Computed values

1. trigonal ScNb3C2P2 (P3m1, #156), -0.5% [1-100] uniaxial strain: r2SCAN a-axis length 3.292 angstrom, unit-cell parameter c 11.85 angstrom, mass density 6.098 g/cm³, mean nearest-neighbor separation 2.320 angstrom, shortest Nb nearest-neighbour distance 2.225 angstrom, longest Nb bond length in the first coordination shell 2.254 angstrom
2. CaAgAs (P-62m): SCAN relative energy vs. the P63mc polymorph -28.96 meV per atom
3. RbK4AgAs2 (R-3m): HSE06 heat of formation -0.40 eV per atom
4. orthorhombic Ru2Pt3Ag3 (Pmm2, #25): r2SCAN N(E) within ~0.2 eV of E_F 0.689 states/eV per atom, spin polarization near the Fermi level -25.26 %, maximum local spin moment 2.038 μ_B
5. hexagonal TiNbMo2S8 (P-6m2, #187): GFN1-xTB (tight binding) N(E) within ~0.4 eV of E_F 0.381 states/eV per atom
6. rhombohedral RbFeF6 (R-3m, #166), ferromagnetic alignment: r2SCANh magnetic moment per atom 0.38 Bohr magnetons per atom
7. rhombohedral Ga3Al5PAs7 (R3m, #160), under an applied pressure of 4.5 GPa: PBEsol+D3 reciprocal of the direction-averaged inverse hole effective mass 0.247 m₀
8. orthorhombic GaAlO3 (Cmc21, #36): HSE12 optical absorption threshold at 10 per micron 6.391 eV, reflectivity at 589 nm 7.560 %, refractive index at a wavelength of 589 nm 1.758, extinction coefficient k at 589 nm 0.000, refractive index at a wavelength of 193 nm 2.049, extinction coefficient k at 193 nm 0.160
9. cubic CrNiSn (F-43m, #216): MS-PBEl (remark: not the ground state) magnetic moment per atom 1.06 Bohr magnetons per atom
10. C16H10HgN4S4 (C2), -2.4% biaxial strain in the (001) plane, other dimensions held: r2SCAN+D3(BJ) (remark: doubtful) conduction-band effective mass 0.63 m₀
11. monoclinic Al3GaO4 (C2, #5), +1% biaxial strain parallel to (001): HSE06 mean atomic volume 13.1 Å³/atom
12. tetragonal V4AlSn (I422, #97): HSE06 N(E) within ~0.2 eV of E_F 0.402 states/eV per atom, Voigt–Reuss–Hill shear modulus 48.59 GPa, E_VRH 129.9 GPa, C11 167.9 GPa, C12 123.0 GPa, C13 83.30 GPa